Calculated properties

## amorphous HfO2 with 6.7 OH per nm², reaction SiMe3(NEt2) → SiMe3* + NEt2* (with one of the surface's OH pulled off it and onto the Si, so that the unit has no bond to the surface; SiMe3(NEt2) = (diethylamino)trimethylsilane), 1.19 nm² cell
HSE06-D3(BJ)//r2SCAN+rVV10 results
remark: r2SCAN+rVV10 missed its lab check on barriers; one patch of a glass that a learned potential made
activation barrier from the adsorbed state: 1.61 eV
transition-state energy referenced to the reactants at infinite separation: 0.37 eV

## clean (100)-oriented TiN surface, reaction [C4H9S]* + Y(MeCp)3 → MeCp* + [C4H9S]Y(MeCp)2 (Y(MeCp)3 = tris(methylcyclopentadienyl)yttrium) at a full inhibitor layer of butanethiol (bound by BuSH → C4H9S* + ½ H2; 5.6 per nm²), less one molecule per cell,, simulation cell cross-section 1.78 nm²
optB88-vdW//r2SCAN+rVV10 results
remark: not checked against measurements; from a constrained structure, not a true saddle; its electronic state is in doubt; the reference layer relaxed to a lower form
activation barrier from the adsorbed state: 4.49 eV

## low-cristobalite SiO2(101) carrying 4.9 surface-bound Cl per nm², reaction RuO4 → RuO4 (which only trades O with the surface, and is left with no bond to it), simulation cell cross-section 1.63 nm²
r2SCAN+rVV10 results
remark: this method missed its lab check on barriers
activation barrier from the adsorbed state: 2.73 eV
transition-state energy referenced to the reactants at infinite separation: 2.33 eV